r²SCAN+rVV10 gives the reaction Al(OH)2* + F* → Al vacancy + AlF(OH)2(g) at a top Al atom (originally bonded to 5 F) on α-AlF₃(01-12) at its fivefold-coordinated site (simulation cell with a 1.92 nm² cross-section parallel to the surface) (remark: not checked against measurements) a desorption energy of the volatile etch product of 6.32 eV.

ωB97M-V//r²SCAN+rVV10 predicts that the reaction Hf(acac)4* → Hf vacancy + Hf(acac)4(g) at a top Hf atom (originally bonded to 6 F; already out on the surface, 6.3 Å from its lattice site) on F-terminated m-HfO₂(-111) (18.3 F nm⁻²) (1.31 nm² supercell with the surface rebuilt) (remark: not checked against measurements; a state may be metastable; crowded by its periodic images; the surface has many rebuilt forms, and lower ones may exist; the surface is metastable, as it has a lower form) has a desorption energy of the volatile etch product of 3.91 eV.

RPBE//r²SCAN+rVV10 gives the reaction LaBr2* + Cl* → La vacancy + LaClBr2(g) at a top La atom (originally bonded to 8 Cl) on LaCl₃(10-10) facet (simulation cell with a 1.96 nm² cross-section parallel to the surface) (remark: not checked against measurements) a desorption energy of the volatile etch product of 2.21 eV.